amorphous phase of Al₃O₃N, reaction Al-N + H2 → Al-H + H-N of one molecule with one Al-N bond, one 1.93-Å bond, selected as giving a low product energy, whose attacked Al carries 2 O and 2 N and whose leaving N carries 4 Al, set at 100°, 107° and 107° to the bond
functional: r2SCAN on r2SCAN+rVV10 geometries
remark: the same calculation in r2SCAN+rVV10 missed its lab check on reaction energies; a learned potential made the glass; other bonds change too; the search is unsure in glasses with a metal
net reaction energy E_rxn (reference: molecule in vacuum and empty glass matrix, negative values favorable): 0.11 eV

SiH₃CH₃* → CH₃* + SiH₃* step on Si-terminated tetragonal-phase MoSi₂(112) at an Cl pre-coverage of 8.1 nm⁻², A = 1.24 nm²
functional: r2SCAN+rVV10//rev-vdW-DF2
remark: the same calculation in rev-vdW-DF2 missed its lab check on clean surfaces' barriers; the surface itself rearranges; the layer has a lower arrangement that the search missed; the layer rearranges into a higher form than its reference, and a lower one may exist; may include a further rebuilding of the surface
intrinsic activation energy of the surface step, from the adsorbed reactant: 2.67 eV

gas-phase oxidative addition WCp2 + PH3 → WH(PH2)Cp2
functional: r2SCAN-D4//ωB97X-D3(BJ)
remark: the same calculation in ωB97M-V missed its lab check on activation energies; strong spin-orbit coupling is left out
activation enthalpy ΔH‡ at 298 K for the triplet pathway from isolated reactants: 80.1 kJ/mol

the gas-phase protolysis W(OH)2Cl3 + H2O → W(OH)3Cl2 + HCl
functional: transition-state theory with Eckart tunneling on CCSD(T)//ωB97X-D3(BJ)
remark: the same calculation in ωB97M-V missed its lab check on rates; strong spin-orbit coupling is left out; its basis overbinds saddles with such heavy atoms, so the barrier is probably too low
log10 of the high-pressure-limit rate constant (cm³ molecule⁻¹ s⁻¹) at 100 °C: -15.3
log10 of the high-pressure-limit rate constant (cm³ molecule⁻¹ s⁻¹) at 200 °C: -15.0
log10 of the high-pressure-limit rate constant (cm³ molecule⁻¹ s⁻¹) at 300 °C: -14.8
log10 of the high-pressure-limit rate constant (cm³ molecule⁻¹ s⁻¹) at 400 °C: -14.6

tetragonal SrTiO₃, molybdenum substituting for titanium, total spin moment of 2 μB in the 0 charge state and 3 μB in the -1 charge state
functional: HSE06
remark: depends on the cell's size; may include a distortion of the host itself; such energies were too low in their lab check
E_opt (vertical), electron photoionization to the conduction band from charge -1: 1.19 eV
vertical luminescence energy for valence-band hole capture, initial defect charge -1: 2.16 eV

B2H6 adsorbed on chlorinated rutile TiO2(110), with 2.6 terminal Cl and 2.6 bridging Cl per nm², coverage 0.87 per nm², reacted: split into B2H5 (on O) and H (on O), 1 B-H bond opened
functional: r2SCAN+rVV10
remark: not checked against measurements; depends on the slab's thickness; other products may be lower
energy of reactive adsorption from the gas phase, negative for exothermic adsorption: -1.35 eV

reaction TaCp(CO)4* + H* → Ta(CO)4* + CpH* on N-terminated ε-TaN(10-11)
functional: harmonic transition-state theory on optB88-vdW//rev-vdW-DF2
remark: the same calculation in rev-vdW-DF2 missed its lab check on barriers; only an estimate, as no saddle converged
log10 of the forward rate constant in s⁻¹ at 200 °C, per site at unit coverages: 5.2
log10 of the forward rate constant in s⁻¹ at 300 °C, per site at unit coverages: 6.8
log10 of the forward rate constant in s⁻¹ at 400 °C, per site at unit coverages: 8.0
log10 kb (s⁻¹ per site, unit coverages) at 300 °C: -3.1

non-crystalline In–Ga–Zn oxide with [In]:[Ga]:[Zn] = 1:2:1, O atom (of a hydroxyl; neighbours Ga at 1.88 Å (which has 4 O), In at 2.21 Å (6 O); H at 1.000 Å; 1.0 Å from the defect) at interstitial H (charge +1; as a hydroxyl; nearest metals Ga at 2.3 Å, In at 2.6 Å, Ga at 2.8 Å, Ga at 2.8 Å and Ga at 2.9 Å)
functional: r2SCAN ΔSCF
remark: a learned potential made the glass; without the cell's charged background, about 0.2 eV higher per unit of positive charge
O 1s chemical shift in binding energy, referenced to the average of all O sites in the defect-free film: 1.55 eV

2H-WSe₂ (P6₃/mmc, No. 194), rhenium substituting for tungsten, total spin moment of 0 μB in the +1 charge state and 1 μB in the 0 charge state
functional: DD-r2SCAN
remark: from an extrapolated curve; such barriers missed their lab check, and real ones can be far lower
classical electron-capture energy barrier from the crossing of the configuration-coordinate curves, initial charge +1: 0.08 eV
ΔEb for e⁻ capture (Marcus), initial charge state +1: 0.03 eV
hole capture barrier from Marcus theory (initial charge state 0): 0.84 eV

monoclinic HfO₂ (P2₁/c, No. 14), zirconium substituting for hafnium paired with a nitrogen interstitial defect, charge +2, spin 1/2, about C1 symmetry, nucleus: O with 3 Hf at 2.08 to 2.26 Å and 1 Zr at 2.20 Å, 2.42 Å from the atom with the most spin
functional: r2SCAN on HSE06 geometries
remark: in a test radical the isotropic part was over 25% off the all-electron value
isotropic part of the ¹⁷O hyperfine tensor: -13.5 MHz
anisotropic ¹⁷O hyperfine coupling constant b (A∥ = a + 2b): -3.83 MHz

4H-SiC (P6₃mc, No. 186), silver substituting for silicon, 4H polytype, charge +1, spin 1, on the hexagonal site of Si, about C1 symmetry, nucleus: C with 4 Si at 1.87 to 1.89 Å, 2.9 Å from the atom with the most spin
functional: r2SCAN on HSE06 geometries
Voronoi atomic spin population ρ: 0.044 electrons

non-crystalline In–Ga–Zn oxide with [In]:[Ga]:[Zn] = 1:3:6, In atom (neighbours O at 2.06, 2.09, 2.14, 2.16 and 2.33 Å; nearest metal In at 3.23 Å; 7.03 Å from the defect) at an O vacancy holding one H (charge 0; as H on metal; the missing O was bonded to 2 Ga and 1 Zn; nearest metals Ga at 1.7 Å, Zn at 2.0 Å, Ga at 2.3 Å, Zn at 3.2 Å and Ga at 3.3 Å)
functional: HSE06 on r2SCAN geometries
remark: not checked against measurements; a learned potential made the glass; this method's Ga and In couplings were 30 to 70% too small in two measured radicals; the isotropic part lacks core polarization; this form is never the stable one in HSE06
¹¹⁵In isotropic hyperfine coupling constant: 64.3 MHz
principal value of A(¹¹⁵In) with the smallest magnitude: 62.1 MHz
principal value of A(¹¹⁵In) with the second-largest magnitude: 62.2 MHz
largest-magnitude principal value of the ¹¹⁵In hyperfine tensor: 68.8 MHz

monoclinic Ga₂O₃, potassium substituting for gallium, charge +2, spin 2, on the Ga site with 4 O at a mean 1.84 Å, about C1 symmetry, nucleus: O with 2 Ga at 1.97 to 1.99 Å and 1 K at 2.23 Å, with the most spin
functional: PBEsol on HSE06 geometries
remark: a lower, rearranged state exists; the ground state is unsure
isotropic part of the ¹⁷O hyperfine tensor: -7.35 MHz
anisotropic ¹⁷O hyperfine coupling constant b (A∥ = a + 2b): -25.3 MHz
nuclear quadrupole coupling constant of ¹⁷O: -9.12 MHz
Voronoi atomic spin population ρ: 0.698 electrons

OH⁻-driven Si-O bond-breaking step of Si(CH₃)₂-O within the low-k organosilicate model ring Si(CH₃)₂O(SiH₂O), in water, 3 additional explicit water molecules, 1 M etchant, direct pathway without adduct formation
functional: LC-ωPBE-D3(BJ)/SMD//B3LYP-D4
remark: this method missed its lab check
ΔG‡(25 °C, largest rise from reactants or any earlier minimum): 42.1 kJ/mol
common logarithm of the transition-state theory (TST) rate per bond per second in 1 molar etchant at 25 °C: 5.4

non-crystalline In-Ga oxide of metal composition In:Ga = 3:1, H on metal at interstitial H (charge -1)
functional: HSE06 on r2SCAN geometries
remark: such values missed their lab check, which had only other elements; a learned potential made the glass; some sites may ionize in a larger cell; some sites aren't minima in HSE06; some sites include a lasting rearrangement of the glass; most sites probably have a lower form
²H C_Q magnitude (mean of 34 sites): 0.062 MHz
minimum magnitude of the ²H quadrupolar coupling constant C_Q over 34 sites: 0.023 MHz
²H nuclear quadrupole coupling constant C_Q (absolute value, maximum over 34 sites): 0.114 MHz
site-to-site variation in the absolute ²H quadrupole coupling constant C_Q (1σ, 34 sites): 0.019 MHz
mean ²H abs(C_Q), 21 sites bonded to 2 In: 0.060 MHz
magnitude of the ²H quadrupole coupling constant C_Q (e²qQ/h), mean of 7 sites bonded to 1 In and 1 Ga: 0.071 MHz

Ir (Fm-3m, No. 225), cleavage fracture on a (111) plane decorated with Mg_Ir substitutional defects, Mg areal density 3.91 nm⁻², i.e. 1 per 4 in-plane primitive cells, uncharged cell, interlayer spacing 2.22 Å at the cut
functional: RPBE on rescaled r2SCAN geometries
remark: not checked against measurements
rigid ΔW_sep per Mg atom (doped minus pure crystal): 0.00 eV
rigid-block cohesive strength estimated at the separation of maximum traction in r2SCAN: 35.1 GPa
relative change in cohesive strength vs. the pure crystal (estimated at the r2SCAN peak-stress separation): -6.0 %

the aqueous cleavage of the Ge-Ge bond of Ge(GeH3)(OH)2-GeH3 (a cluster model of germanium) by F⁻, 4 further explicit waters, etchant at 1 mol/L, associative path
functional: ωB97M-V/SMD//B3LYP-D4
remark: this method missed its lab check
relative electronic energy of the pre-reactive complex (separated reactants set to zero): -51.3 kJ/mol
electronic energy of transition state 1 (germanium–fluorine bond formation) referenced to the infinitely separated reactants: -28.7 kJ/mol
ΔEel (separated reactants → INT1 adduct): -35.7 kJ/mol
ΔEel(TS2, Ge–Ge cleavage) vs. separated reactants: 31.1 kJ/mol
relative electronic energy of the second intermediate (bond cleaved, new group at the center, separated reactants set to zero): 28.0 kJ/mol
third-step (H transfer) transition-state electronic energy relative to the reactants at infinite separation: 60.3 kJ/mol

In_Zn-doped Zn₂SnO₄ (P₄₁₂₂) at 12.5% site fraction, 3.1×10²¹ In/cm³, periodic neutral impurity centers of point group 2, first coordination shell of 4 O, pristine r2SCAN lattice vectors, non-SOC calculation
functional: r²SCAN
remark: the same calculation in HSE06 missed its lab check; another form is close in energy, and other methods may prefer it
m*_opt (electrons): 0.586 m0
ωp (unscreened): 2.70 eV

β-Si₃N₄(0001) with NH₂ and NH coverages of 6.0 and 6.0 nm⁻², band of the symmetric Si-N stretch of NH bonded to two Si (mixed with the rock of SiH3 bonded to N; skeletal bend at SiH3 bonded to N; one mode per cell) at the reacting site after the step N-H* + SiH3(NiPr2) → N-SiH3* + HNiPr2, simulation cell of 1.5 nm²
functional: r2SCAN+rVV10
remark: not checked against measurements; the product may have lower forms
integrated IR absorption intensity per cell, polarised along the surface normal: 11 km/mol

rutile GeO₂, clean (110) surface, ordered monolayer of the sulfonic acid C6H6O3S (R-SO3H → RSO3* + H*, R = phenyl, H* on a surface anion), packing density 4.2 molecules/nm², 3 per supercell
functional: r2SCAN+rVV10 on rev-vdW-DF2 geometries
remark: not checked against measurements; sensitive to the slab's thickness; not every molecule is bonded to the surface; protons moved, so the layer isn't quite the equation's product
per-molecule reaction energy ΔEr (from the uncoated surface and gaseous reactant, ΔEr < 0 favorable): -2.29 eV

intergranular diffusion of Si along the Σ5 (310)[001] symmetrical tilt boundary in fcc Al
functional: r²SCAN
remark: this method missed its lab check
activation enthalpy of diffusion in the [001] direction, including any defect formation enthalpy: 0.60 eV
activation enthalpy of diffusion in the [1-30] direction, including any defect formation enthalpy: 1.03 eV
minimum activation energy over directions, referenced to bulk diffusion: -0.75 eV
activation energy in the easiest direction minus the bulk value, plus the segregation energy: -1.03 eV

ScF₃(100) at its fivefold site, ligand transfer F* + Al(CH3)3 → CH3* + AlF(CH3)2, which hands CH3 to a top Sc atom (originally bonded to 5 F), cell area 1.62 nm²
functional: rev-vdW-DF2//r2SCAN+rVV10
remark: not checked against measurements
pre-reaction adsorption energy, negative for a bound state: -1.51 eV
net reaction energy including product desorption, relative to the separated reactants: 0.69 eV

bare Rh(111), ordered monolayer of the carboxylic acid C8H8O2 (R-COOH → RCOO* + ½ H2, R = benzyl), 3.22 molecules per nm², 1 per cell
functional: optB88-vdW on rev-vdW-DF2 geometries
remark: not checked against measurements; noisy by about 0.05 eV
work function of the bare surface: 5.46 eV

elementary step HCOOH* → COOH* + H* on C₂H₅-covered Ru(0001) with 4.9 preadsorbed C₂H₅ per nm², A = 1.02 nm²
functional: harmonic transition-state theory on RPBE//rev-vdW-DF2
remark: the layer has a lower arrangement that the search missed; the search may have missed a lower arrangement of the layer; the barrier may be far too high, as the top wasn't joined to the reactant; any barrier to entering the layer is left out; no saddle, as the path falls straight to the products
log10(sr) at 300 °C, with sr the reactive sticking coefficient without blocking by the layer: -11.4